Computed values

Compound, Symmetry, System, Functional, Result
Ta2NiS5, -, atomically thin sheet, r2SCAN meta-GGA, ionization energy 5.46 eV
MnFe2, No. 164, (0001) in-plane biaxial strain of -3%, DFT (PBE), lowest optical phonon frequency at Γ (imaginary shown as negative) 126.8 cm-1
GeBiSbSe4, I-4m2, -, DFT-LDA, volume per atom 25.7 A^3/atom
ordered Sn0.125Si0.875C, No. 160, -, DFT (PBE), volume per atom 11.2 A^3/atom